Compound & Symmetry & System & Theory & Remark & Result \\
\hline
combined attack of H$_{3}$PO$_{4}$(aq) and H$_{3}$O⁺(aq) that cleaves the Si–N bond in silicon nitride modeled as the cluster Si(NHSiH$_{3}$)(NH$_{2}$)$_{2}$-NHSiH$_{3}$ & - & 1 M pre-complexed etchant, +3 explicit H2O, associative route & LC-ωPBE-D3(BJ)/SMD//B3LYP-D4 & this method missed its lab check & relative free energy ΔG of the adduct INT3 at 25 °C with the separated reactants as reference -70.9 kJ mol⁻¹; Gibbs free energy of the fourth transition state (Si-N bond cleavage) relative to the separated reactants at 25 °C -49.3 kJ mol⁻¹; Gibbs energy ΔG of the post-reactive complex relative to the reactants at infinite separation (25 °C) -127.9 kJ mol⁻¹ \\
rocksalt MgO with 4 Sc_Mg and 2 V_Mg per 16 f.u. & - & lowest-energy arrangement identified, zero stress, space group C2/m & r2SCAN+rVV10 & not checked against measurements & avg. bond distance for Sc 2.095 Å; minimum bond length around Sc 1.951 Å; effective coordination number of Sc 5.6; maximum deviation of scandium from its ideal crystallographic position 0.25 Å; avg. bond distance for Mg 2.102 Å; minimum bond length around Mg 1.975 Å \\
hafnon (HfSiO$_{4}$) & - & pair made of a Si antisite on the Hf site and substitutional F on the O site ($\mathrm{Si_{Hf}}$–$\mathrm{F_{O}}$), charge -1, atom: F with 1 Si at 1.62 Å and 1 Hf at 2.36 Å, part of the defect & r2SCAN & - & QTAIM atomic charge of F in the ground state -0.86 e \\
NbC & Fm$\bar{3}$m & substitutional In on the C site ($\mathrm{In_{C}}$) & r2SCAN & - & Bader charge on In -0.38 e; atomic magnetic moment of indium 0 μ_B; relaxation volume ΔV$_{rel}$ 17.4 Å^3; minimum In-Nb distance 2.53 Å; minimum In-C distance 3.18 Å \\
(Si, Ce) co-doped monoclinic ZrO$_{2}$ (P21/c) with 3.12% Si and 3.12% Ce on the cation sites & - & zero external stress, random alloy modelled by one Zr$_{30}$SiCeO$_{64}$ SQS & r2SCAN+rVV10 & not checked against measurements & pseudocubic short-axis length 5.170 Å; intermediate pseudocubic lattice parameter 5.183 Å; longest pseudocubic lattice constant 5.363 Å \\
amorphous TeO2 & - & reaction Te-O + H2O → Te-OH + H-O of one molecule with one Te-O bond, at one 1.88 Å bond picked for a low product, with the attacked Te bonded to 3 O, and the leaving O to 2 Te at an angle of 129° to the bond & PBE0-D3(BJ) on r2SCAN+rVV10 geometries & the same calculation in r2SCAN+rVV10 missed its lab check on reaction energies; a learned potential made the glass; the molecule splits at another bond first; the attacked bond doesn't fully break & energy of reaction from the separated gas molecule and glass, negative when energetically favored -0.67 eV \\
pristine Ir(111) slab & - & band of the skeletal bend at B bonded to two F and Ir (mixed with the Ir-F stretch of F bonded to Ir; the lower in wavenumber of 2 such; one mode per cell) at the reacting site before the step F* + BF2* → BF3 (earlier: BF3 dissociates at its bond to F), 1.0 nm² per periodic cell & r2SCAN+rVV10 & - & proportion of the band due to the named motion 64 % \\
the reaction CHCHCHCHCCHCH* → CHCHCCHCH* + C2H2* on Rh(100) & - & - & optB88-vdW//rev-vdW-DF2 & the same calculation in rev-vdW-DF2 missed its lab check & transition-state energy relative to the adsorbed reactant 0.93 eV \\
H interstitial near SiO$_{2}$ on both polar faces of Al$_{0.25}$Ga$_{0.75}$N & - & 3.4 Å into the Al0.25Ga0.75N from interface 1, the metal face, (0001), of Al0.25Ga0.75N against SiO2, bonded to 1 N at charge +1, bonded to 2 Al + 1 Ga at charge -1 & HSE06 & one site in one model; the H stays a proton, with its electrons on the stack's own atoms & spin-only total magnetic moment of the supercell, charge state 0 1 μ_B; shortest bond length of the H atom, to N, charge state 0 1.011 Å; IAO-based partial atomic charge on H at total charge 0 0.24 e; largest atomic Hirshfeld spin population, on Ga, charge state 0 0.52 μ_B \\
Ru(CH$_{2}$CHCHCH$_{2}$)(CO)$_{3}$* dissociation into Ru(CO)$_{3}$* and CH$_{2}$CHCHCH$_{2}$* on O-precovered Ru(0001) (10.1 O/nm²) & - & slab cell with a surface area of 1.59 nm² & harmonic transition-state theory on RPBE//rev-vdW-DF2 & a ligand is bound by another atom than usual; the barrier may be too high, as the path starts above the reactants' lowest state; only an estimate, as no saddle converged; may be too fast, as any rise to the separated fragments isn't counted; the reactant is unbound in this method, so this means little & decadic logarithm of the forward rate coefficient in s⁻¹ at 200 °C 13.0; decadic logarithm of the forward rate coefficient in s⁻¹ at 300 °C 13.1; decadic logarithm of the forward rate coefficient in s⁻¹ at 400 °C 13.1 \\
the reaction CH2NH2* → CHNH2* + H* on Si/Ti-terminated Ti5Si3(0001) & - & - & r2SCAN+rVV10//rev-vdW-DF2 & not checked against measurements; run without spin, with rev-vdW-DF2's change with spin added; the program warned about an electronic state & Δ$_{r}$E for separately adsorbed species -0.78 eV \\
O vacancy with one H inside, in amorphous InAlO (cation ratio In:Al = 2:1) & - & - & r2SCAN & a learned potential made the glass; not checked against measurements; the RPA puts such levels lower in energy; some of its traps are shallow in r2SCAN, and may ionise in a larger cell; at some sites another trap is over 1 eV lower & SD of the (+1/-1) CTL over sites 0.35 eV; transition energy E(+1/-1), standard deviation over sites, after any downhill jump in each charge state 0.34 eV \\
tetragonal GeO$_{2}$ & - & pair made of substitutional Ga on the Ge site and substitutional Ga on the Ge site ($\mathrm{Ga_{Ge}}$–$\mathrm{Ga_{Ge}}$), charge 0, spin 1, about Cs symmetry, nucleus: O with 3 Ge at 1.89 to 1.90 Å, 4.9 Å from the atom with the most spin, mean of 2 alike & r2SCAN on HSE06 geometries & - & ¹⁷O quadrupole coupling constant 7.11 MHz; Voronoi atomic spin population ρ 0.043 electrons \\
alpha-quartz SiO2 & P3221 & C on O's site next to Mg on Si's site, in its lowest form at each charge & HSE06 & the spin is unsure; the supercell may bias an open shell's anisotropy; not checked against measurements & lowest eigenvalue of the elastic dipole tensor in charge state 0 (positive for lattice expansion) -18.6 eV; intermediate eigenvalue of the elastic dipole tensor in charge state 0 (positive for lattice expansion) 1.2 eV; largest eigenvalue of the defect force-dipole tensor at charge 0 (positive when the defect expands the lattice) 11.6 eV \\
HCHO* → CH$_{2}$* + O* on Mo(110) precovered with 4.5 N(CH$_{3}$)$_{2}$/nm² & - & slab cell with a surface area of 1.12 nm² & harmonic transition-state theory on r2SCAN+rVV10//rev-vdW-DF2 & the same calculation in rev-vdW-DF2 missed its lab check on clean surfaces' barriers; the layer rearranges into a higher form than its reference, and a lower one may exist; any barrier to entering the layer is left out & log10 of the unblocked reaction probability per gas-surface encounter at 300 °C (no blocking by the layer) 0.0 \\
short-circuited capacitor of tetragonal P4mm KNbO$_{3}$(001) with VN(001) electrodes & - & 17 cation planes thick, ending in KO, rock-salt VN strained to fit the film, started as one domain, polarity named as it started, planes counted from the interface that the polarization points away from & r2SCAN+rVV10 & not checked against measurements; the film split into two opposed domains, so its polarization and field are only means & out-of-plane polar cation–anion displacement in cation layer 7 0.07 Å; out-of-plane polar cation–anion displacement in cation layer 8 0.07 Å; out-of-plane polar cation–anion displacement in cation layer 9 0.02 Å; out-of-plane polar cation–anion displacement in cation layer 10 -0.02 Å; out-of-plane polar cation–anion displacement in cation layer 11 -0.04 Å; out-of-plane polar cation–anion displacement in cation layer 12 -0.11 Å \\
(001)-oriented polar orthorhombic ZrO$_{2}$ (space group Pca2_1) between short-circuited titanium-terminated TiN(111) electrodes & - & 8 cation planes thick, rock-salt TiN strained to fit the film, abrupt single-domain model, polarization counted from cubic fluorite, with 1 O added for each outermost cation at its top interface, polarized toward the top interface & r2SCAN+rVV10 & not checked against measurements & polarisation perpendicular to the film for its central atomic structure at E = 0, relative to Fm-3m fluorite 56.5 μC cm⁻²; electric flux density D at mid-thickness of the film 57.0 μC cm⁻²; out-of-plane strain at the film center relative to bulk with the same in-plane lattice parameters -0.5 %; bulk value of the average out-of-plane cation–anion polar shift 0.29 Å \\
hydroxylated m-ZrO$_{2}$($\bar{1}$11) slab with 4.5 bridge-bonded OH per nm² of surface & - & surface O atom (bonded to 3 Zr, and to Ti of the adsorbate; 0.7 Å below the adsorbate-free surface's top heavy atom) beside intact adsorbed TiCl4, areal coverage of 0.75 per square nanometer & HSE06 ΔSCF on r2SCAN+rVV10 geometries & its lab check passed, but had no case like this; a bond of the surface opens & O 1s BE (vs. E$_{vac}$ of the adsorbate-free surface, one-point calibration to experiment) 535.05 eV; ΔE$_{B}$(O 1s) relative to the substrate line 0.41 eV \\
amine-functionalized monoclinic HfO$_{2}$(001) bearing 3.8 bridging NH$_{2}$ and 3.8 bridging OH groups per square nanometer & - & N atom (in C8H25HfN4; bonded to 2 C and Hf; one of 3 alike) of reacted Hf(NMe2)4 (turned into C8H25HfN4 (with H from the slab, on N and O)), areal coverage of 0.95 per square nanometer & HSE06 ΔSCF on r2SCAN+rVV10 geometries & not checked against measurements; the surface is metastable, as it has a lower form; other products may be lower & shift of the nitrogen 1s binding energy from that of nitrogen bonded to 2 C and one Hf in tetrakis(dimethylamino)hafnium vapour -0.91 eV \\
initially clean monoclinic WO$_{3}$(001) with 0.9 HCl per nm² adsorbed & - & 1.08 nm² slab cell & r2SCAN+rVV10 & from a provisional projection & ICOHP_avg,before of retained W–O back bonds for surface W that ends up bonded to 1 added Cl -7.78 eV; avg. ICOHP (W–O back bonds, intact), after modification, surface W bound to 1 added Cl -7.30 eV \\
Si(110) with a single hydrogen atom chemisorbed on each first-layer silicon atom & - & etch step Cl2(g) → Cl (on the site's neighbour Si) + Cl (on the site's own Si), with the surface's Si-Si parted (the first reaction of Cl2 near the Si-Si back bond of (*Si)(*SiH)2SiH), A$_{cell}$ = 1.25 nm² & r2SCAN+rVV10 & its k-points omit Γ, so the gap may be too wide & energy of the highest occupied state of the initial slab, referenced to vacuum -5.31 eV; lowest unoccupied level of the slab relative to the vacuum level before reaction -3.23 eV \\
Si0.5Ge0.5(100), with OH on each dimer's Si and H on its Ge, on alternate sides of the row & - & etch step (*Ge)2(*GeH)Si(OH) + HF(g) + HF(g) → (*Ge)2(*GeH)SiF + HF(g) + H2O(g) (HF replacing OH, with a second HF as the proton's relay), at the Si that starts bonded to O at 1.66, Ge at 2.39, Ge at 2.39 and Ge at 2.46 Å, whose 1.66 Å bond breaks, 1.22 nm² cell & transition-state theory on HSE06-D3(BJ)//r2SCAN+rVV10 with a CCSD(T) cluster correction & r2SCAN+rVV10 missed its lab check on barriers; one random arrangement of the alloy & log10 of the rate constant in s⁻¹ for passage from the adsorbed state through the TS at 25 °C -8.4; log10 of the rate constant in s⁻¹ for passage from the adsorbed state through the TS at 250 °C 0.4; log10 of the rate constant in s⁻¹ for passage from the adsorbed state through the TS at 600 °C 5.0 \\
bare GaAs(110) & - & F atom (bonded to As of the surface) of reacted XeF2 (split into Xe (with no bond to the surface), F (on Ga) and F (on As)), coverage 0.74 per nm² & HSE06 ΔSCF on r2SCAN+rVV10 geometries & not checked against measurements; other products may be lower & F 1s binding energy shift relative to F bonded to Xe in gas-phase XeF$_{2}$ -1.93 eV \\
aqueous conversion of [Ba(C6H4O2)(H2O)6] (dodecahedral, singlet, ligand bound by 2 phenolic O) to [Ba(C6H4O2)(H2O)5] (pentagonal bipyramidal, singlet, ligand bound by 2 phenolic O) & - & balanced by liquid water; ligand, in any protonation state: catecholate & ωB97M-V/SMD//B3LYP-D4 with 12 explicit outer waters and a learned potential's vibrations & not checked against measurements; unsure by about 10 kJ/mol & change in standard Gibbs free energy at 25 °C 17.0 kJ mol⁻¹ \\